Computed values

2,2,6,6-tetramethyl-3,5-heptanedione (enol) adsorbed on clean TiN(100) (1.78 nm² of surface per supercell) was studied in transition-state theory on optB88-vdW//r²SCAN+rVV10 (remark: not checked against measurements), where its activation energy for molecular desorption from the Arrhenius equation at 250 °C equals 2.13 eV, its decadic logarithm of the molecular desorption rate constant in s⁻¹ at 150 °C equals -5.7, its decadic logarithm of the molecular desorption rate constant in s⁻¹ at 250 °C equals -0.8, its decadic logarithm of the molecular desorption rate constant in s⁻¹ at 350 °C equals 2.5 and its decadic logarithm of the molecular desorption rate constant in s⁻¹ at 450 °C equals 4.8. Within transition-state theory on rev-vdW-DF2//r²SCAN+rVV10, bis(ethylbenzene)molybdenum adsorbed on a full inhibitor layer of trimethoxy(propyl)silane (bound by Si(nPr)(OMe)3 → SiC5H13O2* + CH2O* + ½ H2; 2.0 per nm²), less one molecule per cell, on bare Mo(110) (1.54 nm² cell) (remark: not checked against measurements; with estimated vibrations) is found to have an activation energy for molecular desorption from the Arrhenius equation at 250 °C of 1.31 eV, a decadic logarithm of the molecular desorption rate constant in s⁻¹ at 150 °C of 3.4, a decadic logarithm of the molecular desorption rate constant in s⁻¹ at 250 °C of 6.4 and a decadic logarithm of the molecular desorption rate constant in s⁻¹ at 350 °C of 8.4. SiH4 adsorbed on NH2/NH-terminated amorphous Si3N4 (4.3 NH2/nm², 4.3 NH/nm²) (1.16 nm² of surface per supercell) was studied in transition-state theory on rev-vdW-DF2//r²SCAN+rVV10 (remark: not checked against measurements; one patch of a glass that a learned potential made; the slab has a lower form), where its activation energy for molecular desorption from the Arrhenius equation at 250 °C equals 0.23 eV, its decadic logarithm of the molecular desorption rate constant in s⁻¹ at 150 °C equals 11.9, its decadic logarithm of the molecular desorption rate constant in s⁻¹ at 250 °C equals 12.5, its decadic logarithm of the molecular desorption rate constant in s⁻¹ at 350 °C equals 12.8 and its decadic logarithm of the molecular desorption rate constant in s⁻¹ at 450 °C equals 13.0. Within transition-state theory on HSE06-D3(BJ)//r²SCAN+rVV10, tetrakis(dimethylamido)hafnium adsorbed on a full inhibitor layer of chlorotrimethylsilane (bound by SiMe3Cl + H* → SiC3H9* + HCl; 2.5 per nm²), less one molecule per cell, on amorphous HfO2 film surface with an areal OH density of 6.7/nm² (1.19 nm² of surface per supercell) (remark: not checked against measurements; one patch of a glass that a learned potential made; with estimated vibrations) is found to have an activation energy for molecular desorption from the Arrhenius equation at 250 °C of 1.17 eV, a decadic logarithm of the molecular desorption rate constant in s⁻¹ at 150 °C of 5.1, a decadic logarithm of the molecular desorption rate constant in s⁻¹ at 250 °C of 7.8 and a decadic logarithm of the molecular desorption rate constant in s⁻¹ at 350 °C of 9.6. MoO2Cl2 adsorbed on a full inhibitor layer of methanesulfonic acid (bound by MeSO3H + OH* → CH3SO3* + H2O; 3.4 per nm²), less one molecule per cell, on amorphous SiO2 film surface with an areal OH density of 4.1/nm² (1.45 nm² of surface per supercell) was studied in transition-state theory on ωB97M-V//r²SCAN+rVV10 (remark: not checked against measurements; one patch of a glass that a learned potential made; the slab has a lower form; with estimated vibrations), where its activation energy for molecular desorption from the Arrhenius equation at 400 °C equals 0.59 eV, its decadic logarithm of the molecular desorption rate constant in s⁻¹ at 250 °C equals 10.7, its decadic logarithm of the molecular desorption rate constant in s⁻¹ at 400 °C equals 12.0 and its decadic logarithm of the molecular desorption rate constant in s⁻¹ at 550 °C equals 12.8. Bis(ethylcyclopentadienyl)ruthenium adsorbed on a full inhibitor layer of pentanenitrile (bound by BuCN → C5H8N* + ½ H2; 2.5 per nm²), less one molecule per cell, on bare Ru(0001) surface (1.57 nm² of surface per supercell) was studied in transition-state theory on r²SCAN+rVV10 (remark: not checked against measurements; with estimated vibrations), where its activation energy for molecular desorption from the Arrhenius equation at 250 °C equals 1.17 eV, its base-10 logarithm of the Arrhenius A factor for non-dissociative desorption in s⁻¹ at 250 °C equals 18.5, its decadic logarithm of the molecular desorption rate constant in s⁻¹ at 150 °C equals 4.5, its decadic logarithm of the molecular desorption rate constant in s⁻¹ at 250 °C equals 7.2 and its decadic logarithm of the molecular desorption rate constant in s⁻¹ at 350 °C equals 9.0. Within transition-state theory on rev-vdW-DF2//r²SCAN+rVV10, hexamethyldisilazane adsorbed on bare W(110) surface (1.13 nm² of surface per supercell) (remark: this method missed its lab check on desorption) is found to have an activation energy for molecular desorption from the Arrhenius equation at 250 °C of 0.72 eV, a decadic logarithm of the molecular desorption rate constant in s⁻¹ at 150 °C of 10.9 and a decadic logarithm of the molecular desorption rate constant in s⁻¹ at 250 °C of 12.6. Within transition-state theory on optB88-vdW//r²SCAN+rVV10, MoCl5 adsorbed on a full inhibitor layer of benzotriazole (bound by benzotriazole + OH* → C6H4N3* + H2O; 3.6 per nm²) on amorphous Al2O3 film surface with an areal OH density of 7.2/nm² (1.11 nm² of surface per supercell) (remark: not checked against measurements; one patch of a glass that a learned potential made; the slab has a lower form; with estimated vibrations) is found to have an activation energy for molecular desorption from the Arrhenius equation at 400 °C of 0.71 eV, a decadic logarithm of the molecular desorption rate constant in s⁻¹ at 250 °C of 9.7, a decadic logarithm of the molecular desorption rate constant in s⁻¹ at 400 °C of 11.2 and a decadic logarithm of the molecular desorption rate constant in s⁻¹ at 550 °C of 12.2. Within transition-state theory on ωB97M-V//r²SCAN+rVV10, tricarbonyl(trimethylenemethane)ruthenium adsorbed on a full inhibitor layer of acetic acid (bound by AcOH + OH* → C2H3O2* + H2O; 4.1 per nm²), less one molecule per cell, on amorphous TiO2 with 4.1 OH per nm² (1.46 nm² cell) (remark: not checked against measurements; one patch of a glass that a learned potential made; with estimated vibrations) is found to have an activation energy for molecular desorption from the Arrhenius equation at 250 °C of 0.72 eV, a decadic logarithm of the molecular desorption rate constant in s⁻¹ at 150 °C of 9.0, a decadic logarithm of the molecular desorption rate constant in s⁻¹ at 250 °C of 10.7 and a decadic logarithm of the molecular desorption rate constant in s⁻¹ at 350 °C of 11.8. H2O adsorbed on a full inhibitor layer of bis(dimethylamino)dimethylsilane (bound by SiMe2(NMe2)2 + H* → SiC4H12N* + C2H7N; 2.3 per nm²) on hydroxylated monoclinic ZrO2(-111), with 4.5 bridging OH per nm² (1.33 nm² cell) was studied in transition-state theory on ωB97M-V//r²SCAN+rVV10 (remark: r2SCAN+rVV10 missed its lab check on layers' densities and losses), where its activation energy for molecular desorption from the Arrhenius equation at 250 °C equals 0.96 eV, its decadic logarithm of the molecular desorption rate constant in s⁻¹ at 150 °C equals 5.2, its decadic logarithm of the molecular desorption rate constant in s⁻¹ at 250 °C equals 7.4, its decadic logarithm of the molecular desorption rate constant in s⁻¹ at 350 °C equals 8.8 and its decadic logarithm of the molecular desorption rate constant in s⁻¹ at 450 °C equals 9.9. Tetrakis(dimethylamido)zirconium adsorbed on a full inhibitor layer of acetylacetone (enol) (bound by Hacac → C5H7O2* + ½ H2; 2.7 per nm²), less one molecule per cell, on bare Cu(111) surface (1.48 nm² of surface per supercell) was studied in transition-state theory on r²SCAN+rVV10 (remark: not checked against measurements; the inhibitors move aside, over an unknown barrier; with estimated vibrations), where its activation energy for molecular desorption from the Arrhenius equation at 250 °C equals 1.17 eV, its base-10 logarithm of the Arrhenius A factor for non-dissociative desorption in s⁻¹ at 250 °C equals 22.9, its decadic logarithm of the molecular desorption rate constant in s⁻¹ at 150 °C equals 9.0 and its decadic logarithm of the molecular desorption rate constant in s⁻¹ at 250 °C equals 11.6.